Within RPBE//r2SCAN+rVV10, the reaction SiH2Cl2(g) → SiHCl2* + H* (dissociative adsorption; SiHCl2 goes to the Si adatom and H to the Si rest atom) at an adatom and the nearest rest atom (bare Si and bare Si) on clean Si(111)-2x2, adatom model (slab model with a 1.54 nm² lateral cell) (remark: not checked against measurements) is found to have an adsorption energy before reaction (negative if bound) of 0.18 eV and a reaction energy (from the separated reactants to the product) of -1.39 eV.
Within rev-vdW-DF2//r2SCAN+rVV10, the reaction O-SiH2(NEt2)* + N2O → O-SiH(NEt2)(OH)* + N2 (oxidant's insertion; following O-H* + SiH2(NEt2)2 → O-SiH2(NEt2)* + HNEt2; the grafted Si is bonded to one O of the surface) on hydroxylated α-cristobalite SiO$_{2}$(101) with 4.9 single silanols per nm² (slab model with a 1.63 nm² lateral cell) (remark: not checked against measurements) is found to have an adsorption energy before reaction (negative if bound) of -0.19 eV, a reaction energy (from the separated reactants to the separated products) of -3.74 eV, a reaction energy (from the separated reactants to the separated products, at the best site found) of -3.92 eV, a reaction energy (from the separated reactants to the adsorbed products, before desorption) of -3.91 eV and a desorption energy of the gaseous product of 0.17 eV.